Calculated properties

Crystal & Space group & Case & Theory & Computed E_gap [eV] & experiment \\
\hline
hafnium zirconium sulfide (HfZrS4) & P2/m & - & HSE06+D3 & 1.81 & - \\
CaYPd4In2 intermetallic & P-6m2 & - & PBEsol & 0.00 & - \\
Ba2GeSiN4 & I-4 & - & TASK & 3.48 & - \\
K2InBiI5Br & P1 & - & HSE06 & 2.01 & - \\
CaSn2 intermetallic & P-3m1 & uniaxially strained by +3% along [11-20] & r2SCAN & 0.00 & - \\
hafnium zirconium nitride (Hf2ZrN) & C2 & - & HSE06 & 0.00 & - \\
Cd2Mg3S3Se2 & R3m & - & HSE06 & 2.47 & - \\
Cu2ZnSiS4 & Pmn21 & uniaxially strained by +1.5% along [001] & r²SCAN+D3(BJ)-ATM & 1.75 & unstrained Cu2ZnSiS4 (orthorhombic, wurtzite-derived, Pmn21): band gap 3.04 eV \\
Rb3LuBr4Cl2 & P-1 & - & HSE06 & 5.62 & - \\
Ca2SnSe2S & Imm2 & +1.5% biaxial strain in the (001) plane & TPSSh & 1.84 & - \\
Co2Zn2Ge & P-3m1 & -2.4% uniaxial strain along [11-20], other dimensions held & PBEsol & 0.00 & - \\
Rb2ZrF4Cl2 & C2/m & - & TM & 5.13 & - \\
Y2S2Se & Immm & - & rev-vdW-DF2 & 1.72 & - \\
nickel cobalt sulfide (NiCoS2) & P-4m2 & - & HISS & 0.00 & - \\
MgHgS2 & Pmc21 & - & evGW@r²SCAN & 2.72 & - \\
lithium indium gallium selenide (Li2InGaSe4) & I-4 & at the lattice parameters of Li2InGaS4 & LDA & 2.07 & - \\
K4HClBr2 & P2/m & +2.25% equibiaxial strain in (001), other strain components zero & HSE06 & 4.64 & - \\
SrCaHgF6 & Imm2 & - & DD-PBE0 & 7.54 & - \\
AcScTeO6 & P312 & uniaxially strained by -2% along [0001] & revTPSS & 3.11 & - \\
scandium nickel silicide (ScNiSi) & P-62m & - & rev-vdW-DF2 & 0.00 & - \\
LiLa2AuO2Se2 & P-4m2 & - & HISS+SOC & 2.44 & - \\
Hf2Ti2GeSi & P4mm & - & vdW-DF-cx & 0.00 & - \\
MgHg3SSe2Te & Cm & +2.4% equibiaxial strain in (100) & PBEsol0 & 1.12 & - \\
vanadium selenide (VSe2) & Pbca & at the lattice parameters of HfSe2 & r2SCAN & 0.00 & - \\